DFT results

We ran r²SCAN on L12 VIr₃ (uniaxially strained by +1.5% along [001]) (remark: without LO-TO splitting) and found that its highest-frequency Γ mode without LO–TO splitting is 184 cm⁻¹.

We ran PET-OMAD-S (machine-learned potential) on NaLiS (P4/nmm, #129) and found that its Hill shear modulus is 25.49 GPa, its VRH Young's modulus is 61.75 GPa, its elastic stiffness coefficient c11 is 76.86 GPa, its elastic stiffness coefficient c12 is 4.69 GPa, its elastic stiffness coefficient c13 is 22.48 GPa and its elastic stiffness coefficient c33 is 68.35 GPa.

When V2MoO8 (Cmm2) (-2.25% uniaxial strain along [010], other dimensions held) is calculated with evGW0@r2SCAN, the calculated band gap Eg is 2.57 eV.

When Hf₂CrPd (Fm3̄m, #225) is calculated with PET-OMat-S (machine-learned potential), the enthalpy of formation is -0.23 eV atom⁻¹.

We ran LDA on CuSnS₃ (R3̄, #148) (uniaxially strained by -2.25% along [0001]) (remark: doubtful: it relaxed to a cell whose proportions differ from the given one's by over 8%) and found that its atomic volume is 18.9 Å³ per atom.

We ran LDA on AgMn2TlTe4 (I-42m) and found that its maximum atom-resolved spin moment is 3.969 Bohr magnetons and its direction-averaged hole mass mh (harmonic mean) is 1.399 m0.

When Ba₂V₃O₉ (P2₁, #4) (uniaxially strained by +2.25% along [001]) is calculated with PBEsol, the min. optical phonon freq. at Γ (imag. as negative) is 52.18 cm⁻¹.

When Ta₂ZrMoC₄ (Pmmm, #47) is calculated with PBEsol, the enthalpy of formation is -0.57 eV atom⁻¹.

When In5AlP4As2 (P3m1) (+1.6% biaxial strain in the (0001) plane) is calculated with HSE06, the calculated band gap Eg is 1.19 eV.

When Ga3AlBP5 (R3m) is calculated with PET-MAD-S 1.6+D3(BJ) (machine-learned potential) (remark: without LO-TO splitting), the highest-frequency Γ mode without LO–TO splitting is 710 cm⁻¹.

We ran r2SCAN+rVV10 on LuTiNO₂ (I2₁2₁2₁, #24) and found that its enthalpy of formation is -2.99 eV atom⁻¹.

When SrLaPSe (R3m, #160) (+1.6% isotropic strain within the (0001) plane) is calculated with revM06, the calculated lowest direct bandgap is 3.356 eV.